Simulation summary

1. Ti6AlC4 (space group Cmcm): r2SCAN single-crystal elastic constant C11 393 GPa, single-crystal elastic constant C12 109 GPa, single-crystal elastic constant C13 103 GPa, single-crystal elastic constant C22 368 GPa, single-crystal elastic constant C23 98.1 GPa, single-crystal elastic constant C33 338 GPa
2. Ba$_6$SnNb$_4$O$_{18}$ (space group No. 166): r2SCAN single-crystal elastic constant C11 246 GPa, single-crystal elastic constant C12 83.1 GPa, single-crystal elastic constant C13 72.5 GPa, single-crystal elastic constant C33 202 GPa, single-crystal elastic constant C44 54.4 GPa, single-crystal elastic constant C14 -16.3 GPa
3. Ba$_2$SrGe$_6$ (space group No. 71): r2SCAN single-crystal elastic constant C11 54.7 GPa, single-crystal elastic constant C12 27.0 GPa, single-crystal elastic constant C13 11.3 GPa, single-crystal elastic constant C22 97.6 GPa, single-crystal elastic constant C23 28.7 GPa, single-crystal elastic constant C33 61.6 GPa
4. BaLa$_2$Ni$_9$ (space group No. 166): r2SCAN single-crystal elastic constant C11 160 GPa, single-crystal elastic constant C12 96.0 GPa, single-crystal elastic constant C13 78.9 GPa, single-crystal elastic constant C33 183 GPa, single-crystal elastic constant C44 37.1 GPa, single-crystal elastic constant C14 9.1 GPa
5. Ba$_2$Sr$_2$Ca$_3$ (space group No. 166): r2SCAN single-crystal elastic constant C11 26.4 GPa, single-crystal elastic constant C12 6.4 GPa, single-crystal elastic constant C13 3.0 GPa, single-crystal elastic constant C33 31.7 GPa, single-crystal elastic constant C44 5.0 GPa, single-crystal elastic constant C14 4.5 GPa
6. Mg$_4$RhZn$_3$ (space group No. 123): r2SCAN single-crystal elastic constant C11 143 GPa, single-crystal elastic constant C12 10.1 GPa, single-crystal elastic constant C13 68.1 GPa, single-crystal elastic constant C33 79.5 GPa, single-crystal elastic constant C44 72.9 GPa, single-crystal elastic constant C66 16.1 GPa
7. MoCr$_2$ (space group No. 227): r2SCAN single-crystal elastic constant C11 302 GPa, single-crystal elastic constant C12 259 GPa, single-crystal elastic constant C44 116 GPa
8. Ca$_2$Pd(PO$_4$)$_2$ (space group No. 12): r2SCAN (remark: elastically unstable) single-crystal elastic constant C44 -20.8 GPa, single-crystal elastic constant C55 33.0 GPa, single-crystal elastic constant C66 21.4 GPa, single-crystal elastic constant C15 -7.9 GPa, single-crystal elastic constant C25 8.7 GPa, single-crystal elastic constant C35 -6.3 GPa